DFT results

MgRh on top of β-Ga2O3(001); r2SCAN; interface energy: -0.82 J/m²
cation-ordered rock-salt Li3NbO4(100)/cubic ZrOS(100); r2SCAN+rVV10 with HSE06 band edges; valence offset (film less substrate): -1.91 eV; conduction offset (film less substrate): 0.09 eV